{"compound": "reaction Al(acac)Cl* → Al(acac)* + Cl* on Al/Cu-terminated η2-CuAl(001) (axes b < c < a)", "system": "acac: acetylacetonate", "method": "RPBE//rev-vdW-DF2", "remark": "this method puts whole depositions too far uphill", "energy of reaction with all species adsorbed separately [eV]": 0.64}
{"compound": "gaseous Mo(PMe3)", "system": "name: (trimethylphosphine)molybdenum", "method": "binary-encounter-Bethe (BEB) theory on G0W0 levels//ωB97X-D3(BJ)", "remark": "not checked against measurements; a ground state's spin is unsure", "σ_max (total electron-impact ionization) [Å²]": 22.0, "electron energy at the peak of the ionisation cross section [eV]": 61}